Formula  Space group  Case  Functional  Remark  Highest zone-center phonon frequency [cm⁻¹]
hcp copper  -  -  PBEsol  without LO-TO splitting  259
TaNb2C3  P-3m1  -  PET-MAD-S 1.6 (machine-learned potential)  without LO-TO splitting  564
hcp Ir  P63/mmc  +2% biaxial strain in the (0001) plane, other dimensions held  r2SCAN  without LO-TO splitting  184
InAlP₂  P-4m2, #115  -  r2SCAN  without LO-TO splitting  413